Calculations on the Ti-Ta-Ir compound TiTa$_2$Ir (P4$_2$/mmc) with GGA-PBEsol yield a bulk resistivity at room temperature of 25 micro-ohm cm. Calculations on the Ag-In-Ga compound AgInGa (Ima2) with GGA-PBEsol yield a theoretical density of 8.212 g/cc, an average nearest-neighbor distance ⟨d$_{NN}$⟩ of 2.778 Å, an a of 5.469 Å, a unit cell dimension b of 6.649 Å, a lattice constant c of 6.504 Å and a ⟨d$_{NN}$⟩ (Ga site, 15-fold coordination) of 3.226 Å. Calculations on calcium aluminum sulfide (CaAl$_2$S$_4$) (I422) with MACE-MPA-0+D3(BJ) (machine-learned potential) yield a compression modulus of 47 GPa. Calculations on Au$_2$Ag$_2$SeS (Pm) with optB86b-vdW (remark: doubtful: it includes the strain energy of another functional's geometry) yield an energy of mixing ΔE$_{mix}$ (reference states: AgAuS and AgAuSe, both in space group P21/m) of 5.238 meV per atom.